First-principles data

* interstitial H in a non-crystalline In-Ga-Zn mixed oxide (In:Ga:Zn = 3:2:1 by moles of metal), structure 3, 174 atoms per cell: r2SCAN + transition-state theory (remark: a learned potential made the glass; not checked against measurements) ratio of proton to deuteron diffusivity at 100 °C 2.8, ratio of proton to deuteron diffusivity at 200 °C 2.1, ratio of proton to deuteron diffusivity at 300 °C 1.8, ratio of proton to deuteron diffusivity at 400 °C 1.6
* amorphous In-Ga-Zn oxide (In:Ga:Zn = 1:4:1), Ga atom (bonded to 4 O; to 5 O without the defect; 3.41 Å from the defect) at an O vacancy holding one H (charge +1; as H on metal; the missing O was bonded to 1 In and 2 Ga; nearest metals Ga at 1.7 Å, Ga at 1.9 Å, In at 2.2 Å, Ga at 3.4 Å and In at 3.4 Å): LAK on r2SCAN geometries (remark: such values missed their lab check; a learned potential made the glass) ⁷¹Ga quadrupolar coupling constant C_Q 15.5 MHz
* m-HfO2, pair made of a magnesium substitutional on hafnium and a carbon substitutional on oxygen, charge-state-specific ground-state geometry: r²SCAN (remark: not checked against measurements) V_rel (q = +2, EF = VBM) 0.7 Å3, relaxation volume ΔV_rel of the +2 charge state, Fermi energy at the conduction band edge 2.5 Å3, linear strain dependence of the formation energy under in-plane biaxial tension on (001), defect charge +2, Fermi level pinned at the valence band edge -28 meV/%, formation energy change per unit tensile strain under [100] uniaxial stress, q = +2, EF at the valence band maximum 0 meV/%
* bare W(100), one impact of a neutral 25 eV He atom, incident along the normal, on a line that passes 1.18 Å from W at the top and 1.37 Å from W 1.5 Å below the top, slab at 0 K, depths below the host's highest atom, negative above it: r2SCAN molecular dynamics (remark: one trajectory, not a mean) distance from the projectile to the nearest atom at 12.3 fs 1.54 Å, distance from the projectile to the nearest atom at 14.5 fs 1.32 Å, distance from the projectile to the nearest atom at 24.7 fs 1.58 Å, distance from the projectile to the nearest atom at 31.7 fs 1.06 Å, distance from the projectile to the nearest atom at 33.1 fs 1.24 Å, distance from the projectile to the nearest atom at 45.1 fs 1.60 Å
* triply O-backbonded Ge dangling bond near the interface of nitrogen-incorporated GeO2 on Ge(001), 5.1 Å into the amorphous GeO2 from interface 1, EF at the VBM of Ge, vs. H2 molecules: r²SCAN (remark: one site in one model; the defect moves or rebonds away from this site; not checked against measurements) ΔEf (q = +1) from the H-terminated site 1.11 eV
* Si(100) 2×1 with both atoms of every dimer bearing one H, etch step (*Si)2(*SiH)SiCl + HCl(g) → (*Si)(*SiH)SiCl2 + *SiH (HCl breaking the Si-Si back bond), periodic surface cell, 1.18 nm² in area: HSE06-D3(BJ)//r2SCAN+rVV10 (remark: r2SCAN+rVV10 missed its lab check on barriers; other bonds change too) activation energy Ea, referenced to the adsorbed state 1.67 eV, TS energy relative to separated reactants 1.43 eV, barrier height for the reverse reaction 1.52 eV, highest overall barrier between any state and a later state on the energy profile 1.67 eV
* Mo(N(CH3)2)3 adsorbed on Si-terminated tetragonal MoSi2(112) precovered with 14.5 Si per nm², 1.65 nm² cell: RPBE//rev-vdW-DF2 (remark: the same calculation in rev-vdW-DF2 missed its lab check on clean surfaces; the surface itself rearranges; an adsorbed state may be short-lived; the search may have missed a lower arrangement of the layer) formation energy taking Mo(s), CH4(g), NH3(g) and H2(g) as the reference states 8.20 eV, ΔE_ads relative to the clean surface (positive = weaker adsorption) 1.86 eV
* elementary step CHCHCHCCCHO* + O* → CCHCHCCCHO* + OH* on Ir(211): rev-vdW-DF2 C-H separation at the saddle point for the dissociating bond 1.42 Å, length of the forming H-O bond in the transition state 1.18 Å, ν‡ (magnitude of the imaginary frequency, fixed slab) 1262 cm⁻¹, net Bader charge on the adsorbate in the activated complex -1.40 e, ΔZPE‡ (forward) -0.16 eV
* wet chemical oxidation of the Si-Si bond of Si(OH)3-SiH3 (Si cluster model) with aqueous H2O2, 2 additional explicit water molecules, 1 M etchant, stepwise oxidation: LC-ωPBE-D3(BJ)/SMD//B3LYP-D4 (remark: this method missed its lab check) overall free-energy barrier ΔG‡ (25 °C, largest climb from the reactants or any earlier minimum) 113.5 kJ mol⁻¹, log10 of the reaction rate per bond in 1/s from the Eyring equation at 25 °C with 1 M etchant -7.1
* free-standing rutile (P42/mnm) SnO2(101) slab with 6 cation layers, HCl uptake: 1 per 27 Å² per face: one-shot HSE06 on r2SCAN+rVV10 orbitals and geometries (remark: this method missed its lab check; sensitive to the arrangement of H; the k-mesh can miss a band edge) E_vac − E_VBM(bulk) averaged over both surfaces 9.14 eV
* ion-pair production in the gas phase (e + NbO2(OH) → NbO2⁺ + OH⁻ + e): r2SCAN-D4//ωB97X-D3(BJ) (remark: not checked against measurements) thermochemical threshold at 0 K 11.12 eV
* gas-phase ion-pair formation e⁻ + Ga(MeCp)Me → Ga(MeCp)⁺ + CH3⁻ + e⁻: r2SCAN-D4//ωB97X-D3(BJ) (remark: not checked against measurements) thermochemical threshold at 0 K 8.29 eV
* Mo(PF2)(PF3)3(a) → Mo(PF3)3(a) + PF2(a) on the molybdenum (110) surface: harmonic transition-state theory on optB88-vdW//rev-vdW-DF2 (remark: the same calculation in rev-vdW-DF2 missed its lab check on barriers) decadic logarithm of the forward rate coefficient in s⁻¹ at 200 °C 6.1, decadic logarithm of the forward rate coefficient in s⁻¹ at 300 °C 7.3, decadic logarithm of the forward rate coefficient in s⁻¹ at 400 °C 8.1, base-10 logarithm of the per-site reverse rate constant in s⁻¹ at 300 °C and unit coverages 3.5
* a-InGaZnO4 (low density, 5.24 g/cc), Zn atom (bonded to 3 O; to 4 O without the defect; 2.53 Å from the defect) at an O vacancy (charge +2; the missing O was bonded to 1 In and 3 Zn; nearest metals In at 2.2 Å, Zn at 2.3 Å, Zn at 2.4 Å, Zn at 2.5 Å and Ga at 3.6 Å): r²SCAN (remark: such values missed their lab check; a learned potential made the glass; includes a lasting rearrangement of the glass) ⁶⁷Zn quadrupolar coupling constant C_Q 50.3 MHz, asymmetry parameter of the nuclear quadrupole interaction 0.18
* amorphous multicomponent oxide with In, Ga and Zn cations in a mole ratio of 3:1:2, In atom (bonded to 7 O; 3.87 Å from the defect) at an O vacancy (charge +2; the missing O was bonded to 2 In and 2 Zn; nearest metals Zn at 1.9 Å, In at 2.2 Å, In at 2.3 Å, Zn at 2.5 Å and In at 3.6 Å): HSE06 on r2SCAN geometries (remark: such values missed their lab check, which had only other elements; a learned potential made the glass) ¹¹⁵In nuclear quadrupole coupling constant (C_Q) -273 MHz
* bare (001) surface of the monoclinic polymorph of WO3, ordered monolayer of the amine C10H6F17N (R-NH2 → RNH2*, R = 1H,1H,2H,2H-perfluorodecyl): rev-vdW-DF2 (remark: not checked against measurements; a small difference, which magnifies errors) grafting energy per additional molecule between grafting densities of 1.84 and 3.69 nm⁻² (negative = favourable) -2.1 eV
* monoclinic (P21/c) ZrO2 with N on 3.12% of the anion sites and H on 3.12% of the anion sites, variable-cell relaxation to zero stress, Zr32O60N2H2 supercell: LDA (remark: not checked against measurements) minimum pseudocubic lattice parameter 5.101 Å, pseudocubic lattice parameter bpc, with apc ≤ bpc ≤ cpc 5.168 Å, long-axis lattice parameter of the pseudocubic cell 5.257 Å
* Rh (space group Fm-3m), tensile loading in the [100] direction, uniaxial stress state: r²SCAN (remark: run without spin, though a magnetic state lies lower at the highest stress; past the first instability in r2SCAN) strain energy at 27.5% tensile strain 579.3 meV atom⁻¹, strain energy at 30% tensile strain 648.3 meV atom⁻¹, strain energy at 32.5% tensile strain 716.8 meV atom⁻¹, strain energy at 35% tensile strain 784.4 meV atom⁻¹, strain energy at 37.5% tensile strain 850.5 meV atom⁻¹
* SiCl4 adsorbed on the (010) surface of NiSi with mixed Ni/Si termination (lattice parameters b < a < c): optB88-vdW//rev-vdW-DF2 (remark: the same calculation in rev-vdW-DF2 missed its lab check) binding energy to the surface (negative if bound) -0.50 eV, ΔE_form with HCl, SiH4 and H2 gases as the energy reference -3.76 eV
* HfO2 + 3.12 at.% La + 3.12 at.% Ta (cation basis), orthorhombic Pbca, antipolar, 0 GPa, Hf30LaTaO64 quasirandom supercell, single configuration: PBEsol (remark: not checked against measurements) minimum pseudocubic lattice parameter 5.009 Å, pseudocubic lattice parameter bpc, with apc ≤ bpc ≤ cpc 5.062 Å, long-axis lattice parameter of the pseudocubic cell 5.228 Å
* interstitial Cl in amorphous In-Ga oxide (In:Ga = 2:1), at a site where it rests at charge -1 as a chloride ion, with Cl bonded to In at 2.51 Å, In at 2.53 Å, Fermi level at the conduction band minimum, against ½Cl2: DD-PBE0 (remark: a learned potential made the glass; not checked against measurements; one site in one model) formation energy at charge -1 -0.20 eV
* amorphous multicomponent oxide with In, Ga and Zn cations in a mole ratio of 4:1:1, O atom (bonded to 3 In and 1 Ga; 3.10 Å from the defect) at interstitial H (charge +1; as a hydroxyl; nearest metals In at 2.4 Å, In at 2.8 Å, In at 2.8 Å, In at 2.9 Å and Ga at 3.0 Å): r²SCAN (remark: not checked against measurements; a learned potential made the glass; without the cell's charged background, about 0.2 eV higher per unit of positive charge; with the core hole its sign may differ) ΔEB(O 1s, initial state) with respect to the pristine-film O average 0.36 eV, initial-state ΔBE(O 1s) vs. the same atom without the defect -0.04 eV
* gas-phase ion-pair dissociation e⁻ + SeCl(NH2) → Se(NH2)⁺ + Cl⁻ + e⁻: PBE0-D3(BJ)//ωB97X-D3(BJ) (remark: not checked against measurements) thermochemical threshold at 0 K 7.67 eV
* interstitial H near the interface of nitrided SiO2 on 4H-SiC(11-20), 1.5 Å into the amorphous SiO2 from interface 2, bonded to 1 N at charge +1, bonded to 1 Si at charge -1: TASK (remark: one site in one model; shallow levels aren't counted; its depth differs with its charge) thermodynamically stable charge state with EF at the 4H-SiC valence band maximum 1 e, stable charge state for EF at the 4H-SiC conduction band minimum -1 e
* a Si vacancy near the interface of SiO2 on Si(001) (model 3), 8.8 Å into the Si from interface 2, at a site bonded to 4 Si: HSE06 (remark: one site in one model; the defect moves or rebonds away from this site; this method missed its lab check; includes rebonding) E − Ev of Si for the vertical 0 → -1 transition 1.08 eV, lattice relaxation energy following the vertical 0 → -1 transition 0.34 eV, E − Ev of Si for the vertical -1 → 0 transition 0.34 eV, lattice relaxation energy following the vertical -1 → 0 transition 0.40 eV, ΔQ between the relaxed geometries of charge states 0 and -1 9.9 amu^½ Å
* aqueous conversion of [Ni(C7H5N2)(H2O)5]⁺ (octahedral, triplet, ligand bound by 1 ring N) to [Ni(C7H6N2)(OH)(H2O)4]⁺ (octahedral, triplet, ligand bound by 1 ring N, protonated at ring N), balanced by liquid water; ligand, in any protonation state: benzimidazole: r2SCAN-D4/SMD//B3LYP-D4 with no outer waters (remark: not checked against measurements) standard-state Gibbs free energy change (25 °C) 7.3 kJ mol⁻¹
* 5-layer stack of MoS2 in AbA BaB CbC BaB AbA stacking, bottom-up stacking notation, uppercase anions: HSE06 on r2SCAN+rVV10 geometries (remark: not checked against measurements) calculated band-gap energy 1.50 eV
* amorphous Si3N4 with 4.3 NH2 and 4.3 NH per 100 Å² of surface, bis(cyclopentadienyl)dimethylhafnium adsorbed on a full inhibitor layer of butanal (bound by butanal → C4H8O*; 0.9 per nm²), 1.16 nm² supercell, gas pressure 10 Pa: transition-state theory on rev-vdW-DF2//r2SCAN+rVV10 (remark: not checked against measurements; one patch of a glass that a learned potential made; the slab has a lower form; with estimated vibrations) log10 of the equilibrium fractional coverage by the intact molecule at 250 °C, ignoring reactions -7.4
* fluorinated β-Ga2O3 (010) surface with an F coverage of 11.6 nm⁻², ligand transfer F* + Al(CH3)3 → CH3* + AlF(CH3)2, which hands CH3 to a top Ga atom (originally bonded to 3 F and 2 O), periodic surface cell, 1.37 nm² in area: HSE06-D3(BJ)//r2SCAN+rVV10 (remark: not checked against measurements; a ligand has nearly transferred in the adsorbed state; the surface is metastable, as it has a lower form) binding energy of the reactant on the surface before reaction (negative if bound) -2.41 eV
* gas-phase ligand exchange between ZrCl4 and AlI3 to form ZrCl3I and AlClI2: ωB97M-V//ωB97X-D3(BJ) (remark: not checked against measurements) enthalpy of reaction at 298 K 4.7 kJ mol⁻¹, ΔrG(100 °C, 1 bar) -2.8 kJ mol⁻¹, ΔrG(200 °C, 1 bar) -4.7 kJ mol⁻¹, ΔrG(300 °C, 1 bar) -6.7 kJ mol⁻¹, ΔrG(400 °C, 1 bar) -8.6 kJ mol⁻¹
* OH-terminated α-cristobalite SiO2(101) bearing 4.9 single Si–OH groups per square nanometer, C atom (in C6H17N3Sn; bonded to 2 H and N) of the adsorbed product of the step O-Sn(NMe2)3* + H → O-Sn(NMe2)2(NMeCH2)* + H2 (earlier: Sn(NMe2)4 binds at O-H and loses NMe2 as HNMe2), surface coverage 0.61 nm⁻²: r2SCAN ΔSCF on r2SCAN+rVV10 geometries (remark: its lab check passed, but had no case like this; the product may have lower forms; about the mean of a spin-split line) C 1s core-electron binding energy (CEBE) from the adsorbate-free substrate's vacuum level on a scale anchored to one measured line 290.43 eV
* amorphous multicomponent oxide with In, Ga and Zn cations in a mole ratio of 10:1:1, O atom (neighbours In at 2.08 Å (which has 6 O), In at 2.18 Å (6 O), In at 2.26 Å (6 O), In at 2.63 Å (5 O); 2.6 Å from the defect) at an O vacancy (charge 0; the missing O was bonded to 2 In and 1 Zn; nearest metals In at 1.7 Å, In at 1.9 Å, Zn at 2.1 Å, In at 3.4 Å and In at 3.5 Å), 1 eV broadening, energies calibrated against the measured ZnO peak: r2SCAN with half a core hole (remark: such values missed their lab check; a learned potential made the glass; it may ionize in a larger cell) O K-edge onset energy (σ = 0.25 Mb) 530.97 eV, centroid energy of the O K-edge absorption spectrum between 528 and 548 eV 538.16 eV, energy of the 1st of 3 peaks in the oxygen K-edge X-ray absorption spectrum 533.4 eV, O K-edge absorption peak energy (2nd of 3 peaks) 538.8 eV, energy of the 3rd of 3 peaks in the O K-edge XAS spectrum 547.2 eV